Simulation summary

- NaReH2Cl8 in P-1, triclinic: r²SCAN+rVV10 elastic constant (C45) 1.5 GPa, elastic constant (C46) 0.4 GPa, elastic constant (C56) -0.1 GPa
- SrNi3Ti4O12 in Im-3, cubic: r²SCAN+U mean electron effective mass 1.10 electron masses